Formula	Method	Valence offset (film less substrate) [eV]	Conduction offset (film less substrate) [eV]
SrAl4O7(001)/Th3Sb4(110) heterointerface	r2SCAN+rVV10 with HSE06 band edges	-4.48	0.972
SrS(100)/Th3P4(100) heterointerface	r2SCAN+rVV10 with HSE06 band edges	-1.81	1.06
MgTe(11-20)/SrTiO3(100) heterointerface	r2SCAN+rVV10 with HSE06 band edges	2.72	2.50
BiO2(100)/Cu2ZnSnS4(001) heterointerface, coincidence cell 3	r2SCAN+rVV10 with HSE06 band edges	-1.25	-0.267